DFT results

Within DFT-PBEsol, MoIrSi [P-62m] is found to have a volume of 14.1 Å³/atom. CN2OTe2 [P212121] was studied in N12-SX, where its absorption edge at α = 10 μm⁻¹ equals 1.236 eV, its optical reflectivity at a wavelength of 589 nm equals 37.57 %, its n at 589 nm equals 3.016, its extinction coefficient k at 589 nm equals 1.788, its n at 193 nm equals 2.095 and its extinction coefficient k at 193 nm equals 1.045. Within r²SCAN+rVV10, Ge3S2Te4 [P3m1] (-0.5% (0001) biaxial strain) is found to have a volume of 25.2 Å³/atom. Within TPSS, strontium lanthanum gallate [I4mm] (same cell size and shape as SrLaAlO4) (remark: doubtful) is found to have a hole effective mass (harmonic mean over directions) of 0.849 m_e. FeCdGe2As4 [I-4] was studied in DFT-PBEsol, where its volume equals 23.1 Å³/atom. SnAlF5 [Immm] was studied in rSCAN (remark: doubtful: it includes the strain energy of another functional's geometry), where its formation energy per atom equals -3.20 eV atom⁻¹. Within N12, Ga3AlBN5 [R3m] is found to have an electron effective mass of 0.27 m_e. Within revTPSS, Au4Ga3Bi3 [P3m1] (on the lattice of Au4Ga3Sb3) is found to have an electronic density of states near the Fermi level (within about 0.2 eV) of 0.368 states/eV per atom. SrMgO4 [C2] (+1.5% biaxial (100) strain at constant perpendicular cell length) was studied in DFT-HSE06, where its electron effective mass equals 1.44 m_e. Within LDA (VWN), Bi4As2Se3 [P-3m1] (uniaxial [1-100] strain of +1.5%) is found to have a calculated lowest direct bandgap of 0.241 eV. Sr4Sn3O10 [I4/mmm] was studied in SevenNet-0 (machine-learned potential), where its formation energy per atom equals -2.30 eV atom⁻¹. Within BKS (force field), coesite (silicon dioxide) (-2.4% strain along [001], no Poisson relaxation) is found to have an E(ε) − E(0) of 3.541 meV per atom and a uniaxial tensile stress (negative in compression) of -4.099 GPa. Within DFT-PBEsol, Ag3HfBr7 [Cm] is found to have a volume of 32.3 Å³/atom. Within TM, BaRuN3 [Cmcm] (remark: doubtful: it includes the strain energy of another functional's geometry) is found to have a formation energy per atom of -0.25 eV atom⁻¹. Mg4CoSTe4 [I-4] was studied in rVV10+SOC, where its maximum atom-resolved spin moment equals 2.141 μB and its largest magnitude of the atomic orbital moment μ_L equals 0.158 μB. Within DFT-HSE06, MnCr2SiSe6 [R3] (+1% biaxial strain in the (0001) plane) is found to have a net spin moment of 1.10 μB/atom.